First-principles data

* NaLi<sub>2</sub>AuO<sub>2</sub> (Pnnm, No. 58): r2SCAN energy offset between the first and second valence bands 0.03 eV
* MgCdSeS (P3m1): r²SCAN+rVV10 energy offset between the first and second valence bands 0.00 eV